According to optB88-vdW//rev-vdW-DF2, *MoO₂I₂ → *MoO₂I + *I on Mo(321) predosed with silicon to 5.4 atoms nm⁻² (surface cell area 1.11 nm²) (remark: the same calculation in rev-vdW-DF2 missed its lab check on clean surfaces' barriers) has an energy of the transition state relative to the gas-phase reactant of -4.15 eV and an energy of the transition state less that on the clean surface, both relative to the gas of 2.55 eV.

At the r2SCAN+rVV10//rev-vdW-DF2 level, HI(ads) → H(ads) + I(ads) on Ru(0001) at 11.8 nm⁻² O precoverage (surface cell area 1.02 nm²) (remark: the same calculation in rev-vdW-DF2 missed its lab check on clean surfaces' barriers; any barrier to entering the layer is left out; the saddle is mainly another motion than the bond's breaking) shows an energy of the transition state relative to the gas-phase reactant of -0.48 eV.

According to optB88-vdW//rev-vdW-DF2, CH₃OH* → CH₃* + OH* on Ir(111) precovered with 9.7 O atoms/nm² (surface cell area 1.03 nm²) (remark: the same calculation in rev-vdW-DF2 missed its lab check on clean surfaces' barriers; the barrier may be too high, as the path starts above the reactants' lowest state; the layer rearranges into a higher form than its reference, and a lower one may exist; the search may have missed a lower arrangement of the layer) has an energy of the transition state relative to the gas-phase reactant of 1.64 eV and an energy of the transition state less that on the clean surface, both relative to the gas of 0.23 eV.

According to rev-vdW-DF2, the reaction Ni(tmeda)Cl2* → Ni(tmeda)Cl* + Cl* on Al/Ni-terminated NiAl(110) precovered with 21.9 Ni per nm² (1.64 nm² cell, tmeda: tetramethylethylenediamine) (remark: this method missed its lab check on clean surfaces' barriers; further bonds break past the saddle) has an energy of the transition state relative to the gas-phase reactant of -2.51 eV and an energy of the transition state less that on the clean surface, both relative to the gas of -1.13 eV.

At the rev-vdW-DF2 level, the reaction Rh(acac)(cod)* → Rh(cyclo[CH2CH2CHCHCH2CHCHCH])(acac)* + H* on Rh(111) precovered with 5.7 CO per nm² (1.57 nm² cell, acac: acetylacetonate, cod: 1,5-cyclooctadiene) (remark: this method missed its lab check on clean surfaces' barriers; any barrier to entering the layer is left out) shows an energy of the transition state relative to the gas-phase reactant of -2.16 eV.

At the optB88-vdW//rev-vdW-DF2 level, the reaction AlCl3* → AlCl2* + Cl* on Al-terminated θ-CuAl2(001) precovered with 2.2 hfac per nm² (1.83 nm² cell, hfac: hexafluoroacetylacetonate) (remark: the same calculation in rev-vdW-DF2 missed its lab check on clean surfaces' barriers; the surface itself rearranges; counts from the reactant's rearranged layer; the search may have missed a lower arrangement of the layer) shows an energy of the transition state relative to the gas-phase reactant of -1.09 eV.

According to rev-vdW-DF2, the reaction SiH3N(CH3)2* → N(CH3)2* + SiH3* on Si-terminated PtSi(011) (axes b < a < c) precovered with 3.8 CH2CHCH2 per nm² (surface cell area 1.58 nm²) (remark: this method missed its lab check on clean surfaces' barriers; any barrier to entering the layer is left out) has an energy of the transition state relative to the gas-phase reactant of -0.09 eV.

At the r2SCAN+rVV10//rev-vdW-DF2 level, the dissociation of adsorbed SiH₃N(CH₃)₂ into adsorbed N(CH₃)₂ and SiH₃ on Si-terminated TaSi₂(101̄2) with 6.5 preadsorbed I atoms per nm² (surface cell area 1.53 nm²) (remark: the same calculation in rev-vdW-DF2 missed its lab check on clean surfaces' barriers; the surface itself rearranges; the layer rearranges into a higher form than its reference, and a lower one may exist; the search may have missed a lower arrangement of the layer) shows an energy of the transition state relative to the gas-phase reactant of 2.64 eV.